Simulation summary

According to r2SCAN meta-GGA, the neutral Cl vacancy (12-fold site) in cotunnite-type EuCl2 (24-atom host supercell, Eu-rich regime) (remark: doubtful: it includes the strain energy of another functional's geometry) has an E_form of 0.17 eV.
According to r2SCAN meta-GGA, Sb substituting for P (4-fold site) in ThCo2P2 (space group P4/nmm) (1 in 12) has a unit cell dimension a of 4.064 angstrom, a c lattice constant of 9.110 angstrom, an average of the 4 shortest interatomic distances from the doping site of 2.413 angstrom and a relative change in volume per atom of 2.534 %.
According to EAM (force field), monoclinic Fe2Pt2Cu3Ni3 (space group Pm) has an incompressibility of 150 GPa.
According to r2SCAN+D3(BJ)-ATM, a substitutional Zr impurity at the Li site in ferroelectric LiNbO3 (space group R3c) (sublattice concentration 1/8) (remark: doubtful: the moment doesn't fit the electron count, so bands are partly filled on this k-mesh) has a cell spin magnetic moment of 1.741 μ_B and a highest spin magnetic moment among all atomic sites of 0.181 μ_B.
At the r2SCAN+rVV10 level, the tetragonal FeCoNi3 (1 1 0) surface (space group I4mm) (thickness t = 5.2 Å) shows an electronic density of states near the Fermi level (within about 0.2 eV) of 0.864 states/eV per atom, a degree of spin polarisation around E_F of -65.32 % and a highest spin magnetic moment among all atomic sites of 3.234 μ_B.
At the r2SCAN meta-GGA level, a neutral Ga-on-La antisite in LaCoGa6 (space group P4/mmm) (32-atom cell) (remark: doubtful: the cell's symmetry or starting geometry may have kept it from a lower structure) shows an average outward displacement of the defect's nearest neighbors of -0.021 angstrom and a largest host-atom relaxation distance of 0.148 angstrom.
At the HLE17 level, the tetragonal Rb2SiH5F (1 0 0) surface (space group I4mm) (thickness t = 5.7 Å) shows an IP of 5.93 eV.
According to PET-OMat-S+D3(BJ) (machine-learned potential), Cd3ZnSTe3 (space group Amm2) has a V/N of 30.5 A^3/atom.
According to DFT (PBEsol), Ba substituting for La (site 2 of 2) in La2W2O9 (space group P-1) (1 in 4) has a cell spin magnetic moment of 1 μ_B and a highest spin magnetic moment among all atomic sites of 0.389 μ_B.
At the r2SCAN meta-GGA level, monoclinic NiAuSn3 (space group P2_1/c) shows an electronic density of states near the Fermi level (within about 0.4 eV) of 0.423 states/eV per atom.
At the r2SCAN meta-GGA level, a neutral Ge vacancy in Lu5Ge3O (space group P63/mcm) (36-atom cell) shows an electronic density of states near the Fermi level (within about 0.4 eV) of 0.422 states/eV per atom.
At the r2SCAN+D4 level, the (010) surface of Ba2BiSbO6 (space group C2/m) (9.0 Å film) shows an IP of 4.88 eV.
According to HISS, the (11-20) surface of YCo2Zn (space group R3m) (6.0 Å film) has a magnetic moment per atom of 0.83 μB per atom.
At the DFT (PBEsol) level, Sr2Au4InSn3 (space group P-4m2) shows an electronic density of states near the Fermi level (within about 0.4 eV) of 0.395 states/eV per atom.
At the WC level, the (100) surface of RhPt8Pd2 (space group C2/m) (6.8 Å film) shows an electronic density of states near the Fermi level (within about 0.2 eV) of 1.780 states/eV per atom.
At the DFT-LDA level, a substitutional Ge impurity at the Sb site in monoclinic Bi3SbS2Te4 (space group Pm) (sublattice concentration 1/4) (remark: doubtful: it includes the strain energy of another functional's geometry) shows a substitution energy E_sub of 0.39 eV.
According to r2SCAN meta-GGA, a neutral In-on-As antisite (next to 4 Al) in InGa2Al3As6 (space group Pmm2) (24-atom cell) has an average outward displacement of the defect's nearest neighbors of 0.159 angstrom and a largest host-atom relaxation distance of 0.170 angstrom.
According to DFT-LDA, the orthorhombic ordered Zr0.5Ti0.5Si (1 0 0) surface (space group Pmn2_1) (thickness t = 7.4 Å) (remark: doubtful: it includes the strain energy of another functional's geometry) has a γ_surf of 2.20 J m⁻².
At the DFT (PBEsol) level, the (110) surface of AcSCl (space group F-43m) (22.1 Å film) shows a calculated E_gap of 3.08 eV.
According to SCAN+rVV10, a substitutional Zn impurity at the Cu site in tetragonal TaCuAl6 (space group P4/mmm) (sublattice concentration 1/4) has an electronic density of states near the Fermi level (within about 0.4 eV) of 0.494 states/eV per atom.
At the DFT (PBEsol) level, the monoclinic Pd6Au5Ag (0 0 1) surface (space group P2/m) (thickness t = 6.9 Å) shows a γ_surf of 1.33 J m⁻².
According to DFT (PBEsol), cubic BaSrTaNbO6 (space group F-43m) has a polycrystalline shear wave velocity of 3.575 km/s and an elastic Debye temperature θ_D of 499.9 K.
According to DFT (PBEsol), NbTi5C6 (space group P2/m) has an electronic density of states near the Fermi level (within about 0.4 eV) of 0.224 states/eV per atom.
At the SevenNet-0 (machine-learned potential) level, a substitutional Ge impurity at the As site in orthorhombic CuAsSe (space group Pnma) (sublattice concentration 1/8) shows a substitution energy E_sub of -0.11 eV.